Within derived from VASP (r²SCAN) and from the RPA on formation and cohesion (on r²SCAN's orbitals), YPd₁₅Sn₄ (No. 123) is found to have a formation energy difference (RPA − DFT) of -0.08 eV atom⁻¹.
Within derived from VASP (SCAN) and from the RPA on formation and cohesion (on r²SCAN's orbitals), zinc-blende CuCl (F-43m) is found to have a formation energy difference (RPA − DFT) of -0.10 eV atom⁻¹.
CaCuN (P42/mmc) was studied in derived from VASP (r²SCAN) and from the RPA on formation and cohesion (on r²SCAN's orbitals), where its formation energy difference (RPA − DFT) equals 0.08 eV atom⁻¹.
Within derived from VASP (r²SCAN) and from the RPA on formation and cohesion (on r²SCAN's orbitals), Sc₂VON₂ (No. 164) is found to have a formation energy difference (RPA − DFT) of 0.16 eV atom⁻¹.
Within derived from our DFT code (r²SCAN) and from the RPA on formation and cohesion (on r²SCAN's orbitals), SrPdF₆ (No. 148) is found to have a formation energy difference (RPA − DFT) of 0.17 eV atom⁻¹.